{"formula": "MnPd", "sg": "C2/m, no. 12", "xc": "DFT-PBEsol", "shortest distance from Pd to its first shell of neighbours [Å]": 2.648, "longest distance from Pd to its first shell of neighbours [Å]": 2.903}
{"formula": "PtPdSe4", "sg": "P21/c, no. 14", "xc": "DFT-PBEsol", "shortest distance from Pd to its first shell of neighbours [Å]": 2.435, "longest distance from Pd to its first shell of neighbours [Å]": 2.448}
{"formula": "ordered PdSe1.5S0.5", "sg": "P21, no. 4", "xc": "rev-vdW-DF2", "shortest distance from Pd to its first shell of neighbours [Å]": 2.374, "longest distance from Pd to its first shell of neighbours [Å]": 2.497}
{"formula": "PdNi3Ag2Sn2", "sg": "Pm, no. 6", "xc": "DFT-PBE", "shortest distance from Pd to its first shell of neighbours [Å]": 2.725, "longest distance from Pd to its first shell of neighbours [Å]": 3.151}